{"formula": "rutile SnO2", "sg": "P42/mnm", "case": "Zr substituting for Sn, 12.5% Zr", "xc": "DFT (r2SCAN)", "computed maximum gap around the Fermi energy [eV]": 2.216, "computed occupied-unoccupied gap [eV]": 2.216, "measured": "undoped SnO2 (P42/mnm): band gap = 3.5 eV (approximate)"}
{"formula": "ZrMn2P2", "sg": "I4/mmm", "xc": "PBEsol+DMFT", "largest screened d-shell local moment in the paramagnetic phase [Bohr magnetons]": 0.358, "largest instantaneous d-shell magnetic moment [Bohr magnetons]": 1.863, "quasiparticle mass renormalisation": 1.372}
{"formula": "trigonal Cu1 Sc1 Se2", "sg": "#164", "xc": "hybrid DFT (HSE06)", "computed E_g [eV]": 1.1}
{"formula": "monoclinic Fe1 Li1 O6 Sn2(001) surface", "sg": "#15", "case": "5.5 Å thin film", "xc": "DFT (r2SCAN)", "remark": "not the ground state", "total magnetic moment per atom [Bohr magnetons per atom]": 0.5}